r2SCAN predicts that Hg3CuPd5 [No. 65] has a modulus of rigidity (G) of 35 GPa and a modulus of elasticity of 97 GPa. r2SCAN gives Cr2InTe4 [No. 227] a modulus of rigidity (G) of 17 GPa and a modulus of elasticity of 46 GPa. r²SCAN+rVV10 predicts that Zn2NaKAs2 [No. 164] has a modulus of rigidity (G) of 28 GPa and a modulus of elasticity of 69 GPa. r2SCAN gives FeMn [No. 123] a modulus of rigidity (G) of 66 GPa and a modulus of elasticity of 169 GPa. PBEsol gives MoNb2Se [No. 129] a modulus of rigidity (G) of 54 GPa and a modulus of elasticity of 136 GPa. r²SCAN+rVV10 predicts that InSr3As3 [No. 62] has a modulus of rigidity (G) of 26 GPa and a modulus of elasticity of 65 GPa. r2SCAN gives Zn2Ag3Fe3 [No. 123] a modulus of rigidity (G) of 37 GPa and a modulus of elasticity of 101 GPa. r²SCAN+rVV10 gives In2HgMg [No. 123] a modulus of rigidity (G) of 5 GPa and a modulus of elasticity of 13 GPa. r²SCAN+rVV10 predicts that Tl4BaS7 [Pmn21] has a modulus of rigidity (G) of 8 GPa and a modulus of elasticity of 21 GPa. r2SCAN predicts that Tl2GaGe3SiBO12 [I-4] has a modulus of rigidity (G) of 26 GPa and a modulus of elasticity of 67 GPa. r2SCAN gives Mo2VCa2Rb3O12 [No. 15] a modulus of rigidity (G) of 24 GPa and a modulus of elasticity of 60 GPa. r²SCAN+rVV10 predicts that GaIn15Zn4O4N16 [No. 1] has a modulus of rigidity (G) of 53 GPa and a modulus of elasticity of 141 GPa. r²SCAN+rVV10 predicts that InMgSbSe [No. 31] has a modulus of rigidity (G) of 19 GPa and a modulus of elasticity of 49 GPa. r2SCAN predicts that W2Be3Gd2O12 [No. 142] has a modulus of rigidity (G) of 94 GPa and a modulus of elasticity of 237 GPa. r2SCAN gives full-Heusler AlMnCo2 a modulus of rigidity (G) of 118 GPa and a modulus of elasticity of 295 GPa. r²SCAN+rVV10 gives AgLi2Sb [No. 216] a modulus of rigidity (G) of 25 GPa and a modulus of elasticity of 65 GPa. r2SCAN predicts that Sc6SiS5 [C2/m] has a modulus of rigidity (G) of 62 GPa and a modulus of elasticity of 154 GPa. r2SCAN predicts that Co5FeW3Ti3CaNa2As9 [No. 8] has a modulus of rigidity (G) of 55 GPa and a modulus of elasticity of 139 GPa. r2SCAN predicts that CaLaO3F [No. 8] has a modulus of rigidity (G) of 49 GPa and a modulus of elasticity of 128 GPa. r²SCAN+rVV10 predicts that CuCsSe4 [No. 19] has a modulus of rigidity (G) of 7 GPa and a modulus of elasticity of 19 GPa. r²SCAN+rVV10 gives Ga4Te5 [No. 155] a modulus of rigidity (G) of 18 GPa and a modulus of elasticity of 44 GPa. r²SCAN+rVV10 gives Na3Se4 [No. 5] a modulus of rigidity (G) of 12 GPa and a modulus of elasticity of 30 GPa. r2SCAN gives Cd2Li [No. 71] a modulus of rigidity (G) of 17 GPa and a modulus of elasticity of 45 GPa. r2SCAN predicts that TaAu2CuTe4 [No. 111] has a modulus of rigidity (G) of 19 GPa and a modulus of elasticity of 47 GPa.